DFT results

## (10-14) CoCl2 surface, ligand transfer Cl* + CF3COOH → CF3COO* + HCl, which hands CF3COO to a top Co atom (originally bonded to 5 Cl), cell area 1.49 nm²
r²SCAN+rVV10 results
oxygen-cobalt distance in the transition-state geometry, for the bond that forms: 2.03 Å
hydrogen-chlorine distance in the transition-state geometry, for the bond that forms: 1.36 Å
hydrogen-oxygen distance in the transition-state geometry, for the bond that breaks: 1.53 Å
chlorine-cobalt distance in the transition-state geometry, for the bond that breaks: 2.58 Å
ν_imag of the transition state (lower bound): 75 cm⁻¹